Crystal & Symmetry & Functional & Magnetization M [μB per atom] \\
\hline
K$_2$CdF$_4$ & Pbam & r2SCAN & 0.00 \\